Ti2Nb4CN5 (P1) by HSE06 hybrid DFT -> DOS near EF (about ±0.4 eV) 0.341 states/eV per atom
trigonal Pt3TaSe8 (P-3m1, No. 164), neutral vacant Se site (VSe) (site 2 of 4), 36-atom cell by DFT-LDA -> DOS near EF (about ±0.4 eV) 0.342 states/eV per atom
monoclinic Nb2Ta6CN3 (P2/m, No. 10) by MS1 -> DOS near EF (about ±0.4 eV) 0.392 states/eV per atom
D022 Pd3V (I4/mmm, No. 139) by HSE06 hybrid DFT -> DOS near EF (about ±0.4 eV) 0.376 states/eV per atom, spin polarization ratio near the Fermi energy 10.98 %, maximum local spin moment 1.225 μ_B
tetragonal CuCo2Ta3 (P4/mmm, No. 123) by DFT (PBEsol) -> DOS near EF (about ±0.4 eV) 0.989 states/eV per atom
trigonal Mo2WZrS8 (P3m1, No. 156), neutral vacant S site (VS) (site 4 of 8), 36-atom cell by r²SCAN+SOC -> DOS near EF (about ±0.4 eV) 0.214 states/eV per atom
hexagonal PdLaP (P6_3/mmc, No. 194) by r²SCAN-L (remark: doubtful) -> DOS near EF (about ±0.4 eV) 0.339 states/eV per atom
cubic SnRh7 (Fm-3m, No. 225) by MS-PBEl -> DOS near EF (about ±0.4 eV) 1.010 states/eV per atom